Ti-terminated Ti2GaC(0001) covered by Ta(110); r2SCAN+rVV10; ideal work of separation 4.85 J m-2; work of adhesion W_ad (at most 2γ_metal) 4.85 J m-2; wetting angle θ 46 deg; equilibrium interfacial distance d_0 2.49 Å
Pnma SrCaSi(100) on Fmmm Rb2P3(001); r2SCAN+rVV10; ideal work of separation 0.63 J m-2; shortest interatomic distance across the interface 2.94 Å; interfacial dipole energy 1.37 eV
Os(0001) on VB(111) (CrB structure); r2SCAN+rVV10; ideal work of separation 5.60 J m-2; work of adhesion W_ad (at most 2γ_metal) 5.60 J m-2; wetting angle θ 58 deg; equilibrium interfacial distance d_0 1.67 Å
tetragonal PbTiO3(100) covered by Ni3P(110); r2SCAN+rVV10 (remark: this method failed a lab check: work of separation); ideal work of separation 1.16 J m-2
P-31m Ta2N(10-10) on F-43m BN(110); r2SCAN+rVV10 (remark: this method failed a lab check: work of separation); ideal work of separation 2.32 J m-2
ε-TaN-structured TaN(11−20) covered by NiAl(110); r2SCAN+rVV10; ideal work of separation 1.98 J m-2; work of adhesion W_ad (at most 2γ_metal) 1.98 J m-2; wetting angle θ 90 deg; equilibrium interfacial distance d_0 1.74 Å
NaF(110) covered by Mo(110); r2SCAN+rVV10 (remark: this method failed a lab check: a work of adhesion's change between two substrates); ideal work of separation 0.80 J m-2; work of adhesion W_ad (at most 2γ_metal) 0.80 J m-2; wetting angle θ 140 deg
Pbcn MgNb2O6(100) on Pbca HfO2(011); r2SCAN+rVV10; ideal work of separation 2.29 J m-2; shortest interatomic distance across the interface 1.95 Å; interfacial dipole energy -1.52 eV